Computed values

| crystal | symmetry | theory | remark | result |
|---|---|---|---|---|
| monoclinic Co2MgSrF8 | P2/m, monoclinic | r²SCAN+U | - | C11 71.8 GPa; C12 52.2 GPa; C13 52.5 GPa; C22 172 GPa; C23 49.6 GPa; C33 88.3 GPa |
| orthorhombic Li2RbP | Pmmn, orthorhombic | DFT (r2SCAN) | - | average net Bader charge per Rb atom 0.71 e; average net Bader charge per Li atom 0.85 e; average net Bader charge per P atom -2.41 e |
| tetragonal Pr9Sb5O5 | P4/n, tetragonal | r²SCAN+rVV10 | - | average interband contribution to Im(ε) in the 800–2500 nm range 2.6 |
| monoclinic C5H10CuO6 | P2_1, monoclinic | r²SCAN+rVV10 | - | electric field gradient Vzz at Cu -14.1 ×10²¹ V/m²; EFG asymmetry (Cu) 0.12; magnitude of CQ(Cu) 75.2 MHz; highest Cu NQR frequency 37.7 MHz |
| tetragonal MnLiRbTe2 | I-4m2, tetragonal | r²SCAN+rVV10 | - | number of electrons in occupied 5p states per Te atom 5.1; tellurium 5p band centre (filled states only, valence band top at zero) -1.85 eV |
| monoclinic Rh2Mg3La7 | Cm, monoclinic | DFT (r2SCAN) | - | E_form -0.38 eV/atom |
| monoclinic HoDy2Rb3S6 | C2/m, monoclinic | hybrid DFT (HSE06) | 4f levels left out | calculated VBM–CBM gap 3.19 eV |
| hexagonal Zn3Ir2Sc3 | P-62m, hexagonal | DFT (r2SCAN) | - | reflectivity (450 nm) 53 %; reflectivity (550 nm) 52 %; reflectivity (633 nm) 61 %; reflectivity (650 nm) 62 % |